r2SCAN+U shifted to the HSE06 gap run on monoclinic MnCd2CeO6 (#14) finished: zero-frequency electronic refractive index = 2.35, ion-clamped dielectric constant = 5.51, n at 589 nm = 2.47, Δn (long-wavelength limit) = 0.051, optical anisotropy Δn (589 nm) = 0.056, Abbe no. = 15
r2SCAN shifted to the HSE06 gap run on DyMoO4Br (P-1) finished: zero-frequency electronic refractive index = 2.02, ion-clamped dielectric constant = 4.09, n at 589 nm = 2.08, Δn (long-wavelength limit) = 0.129, optical anisotropy Δn (589 nm) = 0.143, Abbe no. = 24
r2SCAN+rVV10 shifted to the HSE06 gap run on trigonal SnHfBr6 (#163) finished: zero-frequency electronic refractive index = 2.15, ion-clamped dielectric constant = 4.61, n at 589 nm = 2.28, Δn (long-wavelength limit) = 0.142, optical anisotropy Δn (589 nm) = 0.206, Abbe no. = 11
r2SCAN shifted to the HSE06 gap run on cascandite (CaScSi3O9H) finished: zero-frequency electronic refractive index = 1.65, ion-clamped dielectric constant = 2.74, n at 589 nm = 1.67, Δn (long-wavelength limit) = 0.037, optical anisotropy Δn (589 nm) = 0.039, Abbe no. = 66